Y3PtPd2In3 (10-10) [P-62m, no. 189] (19.7 Å slab) was studied in DFT (r2SCAN), where its workfunction equals 3.38 eV. ZrAgAl (010) [Cmcm, no. 63] (8.0 Å slab) was studied in r²SCAN+SOC, where its workfunction equals 4.46 eV. Ca2Pd2Au3 (100) [C2/m, no. 12] (13.4 Å slab) was studied in r²SCAN+SOC, where its workfunction equals 3.35 eV. ZnNbF6 (11-20) [P312, no. 149] (10.0 Å slab) was studied in DFT (r2SCAN), where its workfunction equals 4.95 eV. SbVO4 (001) [P2_1/c, no. 14] (10.3 Å slab) was studied in WC (remark: not the ground state), where its workfunction equals 4.88 eV. Within DFT (r2SCAN), the (11-20) surface of BaGaAl [P-6m2] (17.7 Å film) is found to have a workfunction of 3.15 eV. Within HSE12s, the (11-20) surface of Sc4PtNi3 [R-3m] (6.7 Å film) is found to have a workfunction of 3.58 eV. Within hybrid DFT (HSE06), ZrAsS (100) [Immm, no. 71] (5.4 Å slab) is found to have a workfunction of 3.45 eV. The (100) surface of LaHf2Ir2 [I4/mmm] (4.5 Å film) was studied in r²SCAN+SOC, where its workfunction equals 3.54 eV. BaCd2 (110) [Imma, no. 74] (11.0 Å slab) was studied in hybrid DFT (HSE06), where its workfunction equals 2.85 eV. RhNi4Al5 (101) [P4/mmm, no. 123] (8.5 Å slab) was studied in HSE03, where its workfunction equals 4.23 eV. Sc3Rh2Al (110) [P4/mmm, no. 123] (9.1 Å slab) was studied in DFT (PBEsol), where its workfunction equals 4.00 eV. Within DFT (PBEsol), RbK2PtO4 (100) [I-4m2, no. 119] (6.3 Å slab) is found to have a workfunction of 3.95 eV. Within hybrid DFT (HSE06), SrMg5In2 (010) [Immm, no. 71] (8.7 Å slab) is found to have a workfunction of 3.43 eV. Within DFT-LDA, KTiS2 (11-20) [R3m, no. 160] (3.5 Å slab) is found to have a workfunction of 3.18 eV. Within DFT-LDA, Ti4CuGa5 (110) [P4/m, no. 83] (4.4 Å slab) is found to have a workfunction of 3.88 eV. Within BEEF-vdW, Sc3Ir2In3 (10-10) [P-62m, no. 189] (6.4 Å slab) is found to have a workfunction of 3.85 eV. AgSnBi (110) [I4mm, no. 107] (11.9 Å slab) was studied in r²SCAN+D3(BJ)-ATM, where its workfunction equals 4.12 eV. Ag8Al (001) [I4/mmm, no. 139] (4.1 Å slab) was studied in DFT (r2SCAN), where its workfunction equals 4.31 eV. Within DFT (r2SCAN), the (10-10) surface of Zr4CN3 [P-3m1] (13.8 Å film) is found to have a workfunction of 3.26 eV. Within DFT (r2SCAN), a sheet of TaCoTe5 [Cmcm, no. 63] (1 layer thick) is found to have a workfunction of 5.02 eV. UAu2 (10-10) [P6/mmm, no. 191] (4.1 Å slab) was studied in DFT (r2SCAN) (remark: not the ground state), where its workfunction equals 4.69 eV. BaAuGe (11-20) [P-6m2, no. 187] (4.4 Å slab) was studied in r²SCAN+SOC, where its workfunction equals 3.27 eV. Nb5VW4 (101) [P4/mmm, no. 123] (6.3 Å slab) was studied in r²SCAN+rVV10, where its workfunction equals 3.89 eV. Within rMS-RPBEl, a (010) film of Ru2PtGa3 (~13 Å slab cut parallel to {110} of the cubic parent structure, with Cu occupying the outermost Ru sites) is found to have a workfunction of 4.66 eV. The (100) surface of RhNi [I41/amd] (3.6 Å film) was studied in hybrid DFT (HSE06) (remark: doubtful), where its workfunction equals 4.55 eV. Within hybrid DFT (HSE06), HfVGe (100) [P4/nmm, no. 129] (14.6 Å slab) is found to have a workfunction of 4.14 eV. Within hybrid DFT (HSE06), D1a WNi4 (101) (11.9 Å slab) is found to have a workfunction of 4.68 eV. The (001) surface of ZrCuGe [Pnma] (14.6 Å film) was studied in DFT (PBEsol), where its workfunction equals 3.54 eV. Within rMS-RPBEl, the (10-10) surface of HfZr2 [P6/mmm] (17.1 Å film) is found to have a workfunction of 3.07 eV. Within DFT (PBEsol), the (10-10) surface of Y6AlSb2 [P-62m] (14.1 Å film) is found to have a workfunction of 3.12 eV. Within hybrid DFT (HSE06), Y4ZnC2Bi (11-20) [P-6m2, no. 187] (7.2 Å slab) is found to have a workfunction of 2.44 eV.